Computed values

According to r2SCAN, Lu4BiO4Br [Imma] has an electronic permittivity by r2SCAN of 7.15.